According to HSE06, substitutional Mn on the Ga site adjacent to an interstitial H atom in GaN (charge 0, spin 5/2, about C3v symmetry, nucleus: Ga with 4 N at 1.93 to 1.95 Å, 3.85 Å from the atom with the most spin, mean of 3 alike) has a ⁶⁹Ga quadrupolar coupling constant C_Q of 11.6 MHz, an EFG asymmetry parameter η of 0.12 and a N↑ − N↓ in the atom's Voronoi cell of 0.000 electrons.